α-cristobalite SiO₂(101) at a coverage of 4.9 NH₂ nm⁻², band of the symmetric C-H stretch of CH3 bonded to C (3 modes per cell) at the reacting site after the step N-H* + Hf(NEtMe)4 → N-Hf(NEtMe)3* + HNEtMe, in-plane cell area of 1.6 nm²; rev-vdW-DF2 (remark: one of several forms of this termination; the product may have lower forms); mean bond length ⟨r⟩ of the stretching bonds 1.103 angstrom
otherwise H-terminated Si(110), band of the antisymmetric Si-Cl stretch of Cl bonded to Si (one mode per cell) at the reacting site after the step SiH2Cl2(g) → SiHCl2* + H* (at two bonded surface atoms (bare Si and bare Si)), in-plane cell area of 1.3 nm²; r2SCAN+rVV10 (remark: the product may have lower forms); mean bond length ⟨r⟩ of the stretching bonds 2.057 angstrom; Cartesian harmonic force constant k coupling the two atoms along their bond 14.3 eV/Å²
H-covered 3C-SiC(001)-2×1, band of the Si-H stretch of SiH bonded to two C and Si (one mode per cell) at the reacting site after the step CH3(g) + H* → CH4(g) (at a surface Si atom), in-plane cell area of 1.5 nm²; rev-vdW-DF2 (remark: the product may have lower forms); mean bond length ⟨r⟩ of the stretching bonds 1.502 angstrom
β-Si₃N₄(0001) surface terminated with 6.0 NH₂ and 6.0 NH per nm², band of the symmetric N-H stretch of hydrogen-bonded NH2 bonded to Hf and Si (one mode per cell) at the reacting site after the step N-H* + Hf(OMe)4 → N-Hf(OMe)3* + MeOH, in-plane cell area of 1.5 nm²; r2SCAN+rVV10 (remark: the product may have lower forms); mean bond length ⟨r⟩ of the stretching bonds 1.019 angstrom; Cartesian harmonic force constant k coupling the two atoms along their bond 39.1 eV/Å²; H-bond contact distance between H and O 2.05 angstrom
amorphous HfO2 with 6.7 F per nm², band of the antisymmetric Hf-F stretch of F bonded to two Hf (mixed with the skeletal bend at Hf bonded to five F and O; one mode per cell), 1.2 nm² cell; r2SCAN+rVV10 (remark: one small patch, and a learned potential made the glass); mean bond length ⟨r⟩ of the stretching bonds 2.111 angstrom; Cartesian harmonic force constant k coupling the two atoms along their bond 7.0 eV/Å²; proportion of the band due to the named motion 62 %
GaN(101̄0) surface with each top-layer Ga capped by one OH and each top-layer N by one H, band of the Ga-O stretch of OH bonded to Ga (mixed with the antisymmetric Ga-N stretch of NH bonded to three Ga; skeletal bend at NH bonded to three Ga; 6 modes per cell), in-plane cell area of 1.0 nm²; PBEsol; mean bond length ⟨r⟩ of the stretching bonds 1.833 angstrom
OH/H-terminated Ge(100)-(2×1) (one of each per dimer, all OH on the same side of the dimer row), band of the Ge-O stretch of OH bonded to Ge (one mode per cell) at the reacting site after the step O-H* + Hf(NEtMe)4 → O-Hf(NEtMe)3* + HNEtMe, in-plane cell area of 1.3 nm²; PBEsol (remark: the product may have lower forms); mean bond length ⟨r⟩ of the stretching bonds 1.791 angstrom
bare Ru(0001) surface, band of the antisymmetric Mo-F stretch of F bonded to Mo and Ru (one mode per cell) at the reacting site after the step MoF6 → MoF5* + F*, in-plane cell area of 1.0 nm²; r2SCAN+rVV10 (remark: the product may have lower forms); mean bond length ⟨r⟩ of the stretching bonds 1.992 angstrom; Cartesian harmonic force constant k coupling the two atoms along their bond 10.4 eV/Å²; proportion of the band due to the named motion 76 %
AlN(101̄0) surface with each top-layer Al capped by one NH₂ and each top-layer N by one H, band of the less bonded N-H stretch of hydrogen-bonded NH2 bonded to Al (one mode per cell) at the reacting site after the step N-H* + SiMe3(NMe2) → N-SiMe3* + HNMe2, in-plane cell area of 0.9 nm²; r2SCAN+rVV10 (remark: the product may have lower forms); mean bond length ⟨r⟩ of the stretching bonds 1.009 angstrom; Cartesian harmonic force constant k coupling the two atoms along their bond 42.3 eV/Å²; H-bond contact distance between H and C 2.46 angstrom
clean Si0.75Ge0.25(001)-2×1, band of the Si-H stretch of SiH bonded to two Cl and Si (one mode per cell) at the reacting site after the step SiH2Cl2(g) → SiHCl2* + H* (at the two atoms of one dimer (bare Si and bare Si)), in-plane cell area of 2.4 nm²; r2SCAN+rVV10 (remark: the product may have lower forms); mean bond length ⟨r⟩ of the stretching bonds 1.481 angstrom; Cartesian harmonic force constant k coupling the two atoms along their bond 17.0 eV/Å²
hydroxylated (0001) surface of α-Al₂O₃ at a bridging OH coverage of 15.3 nm⁻², band of the O-H stretch of hydrogen-bonded OH bonded to two Al (the higher in wavenumber of 2 such; one mode per cell) at the reacting site after the step O-H* + Hf(OMe)4 → O-Hf(OMe)3* + MeOH, in-plane cell area of 1.4 nm²; r2SCAN+rVV10 (remark: the product may have lower forms); mean bond length ⟨r⟩ of the stretching bonds 0.977 angstrom; Cartesian harmonic force constant k coupling the two atoms along their bond 41.3 eV/Å²; H-bond contact distance between H and O 1.78 angstrom
diamond(111), with one H on each top C atom, band of the symmetric C-H stretch of CH3 bonded to Si (3 modes per cell) at the reacting site after the step C-H* + SiMe3(NMe2) → C-SiMe3* + HNMe2, 0.9 nm² cell; r2SCAN+rVV10 (remark: the product may have lower forms); mean bond length ⟨r⟩ of the stretching bonds 1.095 angstrom; Cartesian harmonic force constant k coupling the two atoms along their bond 29.7 eV/Å²